DFT results

trigonal ZrMoTeO8 (P3m1, trigonal)
functional: PET-OMAD-S+D3(BJ) (machine-learned potential)
remark: doubtful: the cell and its end members may not have kept one structure
energy of mixing from ZrMo2O8 and ZrTe2O8 in the P-3m1 structure: -0.799 meV/atom